Simulation summary

Crystal; Symmetry; System; Method; Remark; Result
MnCo4Pd; P2/m; -; vdW-DF-cx; -; "average DOS within approximately ±0.2 eV of the Fermi level 0.874 states/eV per atom; spin polarization near the Fermi level -54.92 %; largest local spin magnetic moment μ_spin 3.270 Bohr magnetons"
Ni3S; C2/m, No. 12; [010], [100] shear strain component = +3.6%; SCAN+rVV10; -; average DOS within approximately ±0.2 eV of the Fermi level 0.921 states/eV per atom
Yb3InC; Pm-3m; -; LDA; -; average DOS within approximately ±0.2 eV of the Fermi level 2.724 states/eV per atom
ordered Mg0.25Cd0.75Se0.75Te0.25; Pmm2, No. 25; (001) biaxial strain, ε∥ = +1%, ε⊥ = 0; r2SCAN; doubtful: the average over energy may be far from the value at the Fermi level itself, and can even change the other way; average DOS within approximately ±0.2 eV of the Fermi level 0.110 states/eV per atom